Q: What does r2SCAN+rVV10 give for the reaction Mo(CO)6 → Mo(CO)5* + CO on amorphous HfO2 bearing 6.7 fluorine atoms per square nanometer (1.19 nm² periodic slab model) (remark: this method missed its lab check on barriers; one patch of a glass that a learned potential made; the slab has a lower form)?
A: The saddle-point energy relative to the isolated reactants is 0.41 eV.

Task: estimate the optB88-vdW//r2SCAN+rVV10 result for the reaction C4H3S* + H2O → thiophene + OH* at a full inhibitor layer of thiophene (bound by thiophene → C4H3S* + ½ H2; 4.7 per nm²) on bare Cu(111) (1.48 nm² cell) (remark: r2SCAN+rVV10 missed its lab check on layers' densities and losses; a higher saddle may lie on the way; the reference surface relaxed to a lower form; the surface rearranged as it relaxed).
Answer: saddle-point energy relative to the isolated reactants 0.67 eV

Task: estimate the r2SCAN+rVV10 result for the reaction Hf(MeCp)2Me2 → C14H19Hf* + H* (by C-H scission; Hf(MeCp)2Me2 = dimethylbis(methylcyclopentadienyl)hafnium) at a full inhibitor layer of butanethiol (bound by BuSH → C4H9S* + ½ H2; 6.1 per nm²) on bare W(110) (1.48 nm² cell) (remark: not checked against measurements; from a constrained structure, not a true saddle; the inhibitors move aside, over an unknown barrier).
Answer: saddle-point energy relative to the isolated reactants 6.47 eV, barrier height measured from the adsorbed state 6.99 eV and ΔETS = ETS(with inhibitor) − ETS(without inhibitor), best site on each surface 9.06 eV